1. NbTa₂Hf₉O₃ (P3̄m1), -2.25% uniaxial strain parallel to [0001]: PET-OMat-S (machine-learned potential) atomic volume 17 Å^3/atom
2. GaSc₄C₂Sb (P6̄m2): PET-OMat-S (machine-learned potential) atomic volume 18 Å^3/atom
3. TlBa₂SbO₆ (Fm3̄m): DFT (PBEsol) atomic volume 15 Å^3/atom
4. Zr3PtS6Se2 (P3m1): rev-vdW-DF2 atomic volume 23 Å^3/atom
5. TiHf₂SiO₈ (Cmm2), biaxial ε_∥ = -3%, (001) plane: DFT (PBEsol) atomic volume 10 Å^3/atom
6. AlSiO3 (P-31m), +1% biaxial strain in the (0001) plane: vdW-DF2 atomic volume 12 Å^3/atom
7. Pd₈Hf (I4/mmm), +2% uniaxial strain parallel to [001]: r²SCAN+SOC atomic volume 15 Å^3/atom
8. Zr2Si2CGe3 (Cmm2): SOGGA atomic volume 18 Å^3/atom
9. Ga₄V₂Sc (I4/mmm): r2SCAN meta-GGA atomic volume 15 Å^3/atom
10. HfTiRh6 (P4/mmm): PET-MAD-S 1.6 (machine-learned potential) atomic volume 15 Å^3/atom
11. Ga₄BaO₇ (Pmn2₁), biaxial ε_∥ = +0.5%, (001) plane: HSE06 hybrid DFT atomic volume 15 Å^3/atom
12. ordered In₀.₈Ga₀.₂N (I4̄): r²SCAN+D4 atomic volume 15 Å^3/atom
13. Hg₄Cd₂Se₃S₃ (P1), biaxial ε_∥ = +1%, (010) plane: DFT (PBEsol) atomic volume 27 Å^3/atom
14. MgZrRuRh (P-42m): r2SCAN meta-GGA atomic volume 16 Å^3/atom
15. Lu3Pb7 (Cmmm): MACE-MPA-0 (machine-learned potential) atomic volume 28 Å^3/atom
16. GeHfO3 (Pm-3m): MACE-MPA-0 (machine-learned potential) atomic volume 14 Å^3/atom
17. RhPdIn2 (P4/mmm), started as P4/mmm (form 1): r2SCAN meta-GGA atomic volume 17 Å^3/atom
18. MgCd2Zn3S6 (P3m1), P3m1 order with 14% unlike pairs: r2SCAN meta-GGA atomic volume 22 Å^3/atom
19. YCaSe₂ (R3̄m): DFT-LDA atomic volume 23 Å^3/atom
20. Ag₃BrI₂ (Imm2): DFT-LDA atomic volume 31 Å^3/atom
21. Ti₄C₃Bi (R3̄m): DFT (PBEsol) atomic volume 13 Å^3/atom
22. GaYO₃ (Imma): r2SCAN meta-GGA atomic volume 11 Å^3/atom
23. NbTa3Co7Cu (P3m1): PET-OMat-S (machine-learned potential) atomic volume 13 Å^3/atom
24. AlPdTcTi (F4̄3m): vdW-DF2 atomic volume 16 Å^3/atom